kesterite Cu2ZnSnSe4 (space group I-4), Te substituting for Cu (site 1 of 2), 1 in 8
functional: DFT (PBEsol)
substitution energy: 2.02 eV

strontium dialuminate (SrAl₄O₇) (space group C2/c), Ni substituting for Al (Ni_Al) (site 1 of 2), 1 out of 8
functional: r²SCAN+rVV10
substitution energy: 6.60 eV

Zn₄FeZr (space group F4̄3m), Cr substituting for Fe (Cr_Fe), 1 out of 4
functional: DFT (PBEsol)
substitution energy: 0.29 eV

Sn₂ScLa₉ (space group P4/mmm), In substituting for Sn (In_Sn), 1 out of 4
functional: r2SCAN meta-GGA
substitution energy: 0.58 eV

Ti3SnC (space group C2/m), V substituting for Ti (site 2 of 2), 1 in 18
functional: r2SCAN meta-GGA
substitution energy: 0.72 eV

magnesium orthogermanate (Mg₂GeO₄) (space group Fd3̄m), C substituting for O (C_O), 1 out of 32
functional: HSE06 hybrid DFT
substitution energy: 7.98 eV

Cd₇MgTe₈ (space group Cm), As substituting for Te (As_Te) (site 3 of 8), 1 out of 24
functional: r2SCAN meta-GGA
substitution energy: 1.65 eV

Ga₄Pd₃Y (space group P4/mmm), Si substituting for Ga (Si_Ga), 1 out of 16
functional: DFT (PBEsol)
substitution energy: -0.04 eV

CuAu₆V (space group Pmmm), Pt substituting for Cu (Pt_Cu), 1 out of 4
functional: HSE06 hybrid DFT
remark: doubtful: it includes the strain energy of another functional's geometry
substitution energy: 0.04 eV

ZrIBr2 (space group Amm2), Te substituting for Br (site 1 of 3), 1 in 16
functional: r²SCAN+D3(BJ)
substitution energy: 1.18 eV

Sc2PAs (space group P4/mmm), Sb substituting for As, 1 in 8
functional: r2SCAN meta-GGA
substitution energy: 1.52 eV

InTlK₂O₄ (space group P2/m), Cd substituting for Tl (Cd_Tl), 1 out of 6
functional: DFT-LDA
remark: doubtful: it includes the strain energy of another functional's geometry
substitution energy: 0.72 eV

D022 NbPd3 (space group I4/mmm), Al substituting for Pd (site 2 of 2), 1 in 27
functional: PET-MAD-S 1.6 (machine-learned potential)
substitution energy: 0.00 eV

MnCo3Ga4 (space group P4/mmm), Ni substituting for Co (8-fold site), 1 in 12
functional: r2SCAN meta-GGA
remark: doubtful
substitution energy: -0.41 eV

cubic perovskite rubidium magnesium trichloride, Cu substituting for Mg (Cu_Mg), 1 out of 7
functional: r2SCAN meta-GGA
remark: doubtful: the run may have ended in a false, metastable or unconverged electronic or spin state
substitution energy: 4.93 eV

magnesium metasilicate ilmenite, As substituting for Mg (As_Mg), 1 out of 8
functional: rev-vdW-DF2
remark: doubtful: it includes the strain energy of another functional's geometry
substitution energy: 8.56 eV

Y₄CSn₂ (space group I4/mmm), Ga substituting for Sn (Ga_Sn), 1 out of 10
functional: DFT (PBEsol)
substitution energy: 1.11 eV

Sc4GeC2Bi (space group P-6m2), B substituting for C, 1 in 8
functional: DFT (PBEsol)
remark: doubtful: the cells may differ in a second way, such as a distortion that only some of them made, so their differences needn't come from the stated change
substitution energy: 1.56 eV

Co₄AsSb₃ (space group Pmm2), Bi substituting for As (Bi_As), 1 out of 4
functional: HSE06 hybrid DFT
remark: doubtful: it includes the strain energy of another functional's geometry
substitution energy: 0.98 eV

Sc₈GeAs₅ (space group I4̄), Nb substituting for Sc (Nb_Sc) (site 2 of 2), 1 out of 16
functional: DFT (PBEsol)
substitution energy: 1.14 eV

B-type gadolinium sesquioxide, Lu substituting for Gd (Lu_Gd) (site 1 of 3), 1 out of 12
functional: MACE-MPA-0 (machine-learned potential)
substitution energy: -0.26 eV

stannite HgCu₂SiTe₄ (space group I4̄2m), W substituting for Hg (W_Hg), 1 out of 4
functional: DFT (PBEsol)
substitution energy: 3.51 eV

Cd2HgSe3 (space group I-4m2), As substituting for Se (next to 4 Cd), 1 in 15
functional: DFT-LDA
remark: doubtful: it includes the strain energy of another functional's geometry
substitution energy: 1.99 eV

Ga₃InAs₃Sb (space group P3m1), Al substituting for Ga (Al_Ga) (next to 1 As and 3 Sb), 1 out of 12
functional: r²SCAN+SOC
remark: doubtful: it includes the strain energy of another functional's geometry
substitution energy: -0.12 eV

SrRhPdP2 (space group I-4m2), In substituting for Pd, 1 in 5
functional: r2SCAN meta-GGA
substitution energy: 1.79 eV

YCo2P2 (space group P4/nmm), Ru substituting for Co (4-fold site), 1 in 16
functional: DFT (PBEsol)
substitution energy: -0.08 eV

CdCuLaAs₂ (space group P3m1), Zn substituting for Cu (Zn_Cu), 1 out of 6
functional: MACE-MPA-0 (machine-learned potential)
substitution energy: -0.11 eV

Cd₄KP₃ (space group R3̄m), Ga substituting for Cd (Ga_Cd) (3-fold site), 1 out of 16
functional: PET-OMat-S (machine-learned potential)
substitution energy: 0.08 eV

SnPb₃SSe₃ (space group Pmm2), P substituting for Se (P_Se) (site 2 of 3), 1 out of 12
functional: r²SCAN+rVV10
remark: doubtful: the cells may differ in a second way, such as a distortion that only some of them made, so their differences needn't come from the stated change
substitution energy: 1.33 eV

Al₅Ga₂P₄As₃ (space group R3m), N substituting for P (N_P) (site 3 of 4), 1 out of 16
functional: r2SCAN meta-GGA
substitution energy: 0.41 eV

SnGeO4 (space group Cmmm), Fe substituting for Ge, 1 in 8
functional: DFT (PBEsol)
remark: doubtful
substitution energy: 1.67 eV

SnCu₃ (space group P6₃/mmc), Fe substituting for Sn (Fe_Sn), 1 out of 6
functional: PET-OMat-S (machine-learned potential)
substitution energy: 1.02 eV